Simulation summary

crystal & space group & case & theory & result \\
\hline
Y2LaSi6 & P6/mmm & on the lattice of Ca2LaSi6 & PBEsol & ⟨d$_{NN}$⟩ 2.602 Å; mean distance between the yttrium site and the 12 closest atoms 3.149 Å \\
Ge$_{9}$C & #160 & +1.6% uniaxial strain along [0001], other dimensions held & r2SCAN & ⟨d$_{NN}$⟩ 2.323 Å; shortest Ge nearest-neighbour distance 2.000 Å; distance from Ge to its farthest first-shell neighbor 2.489 Å \\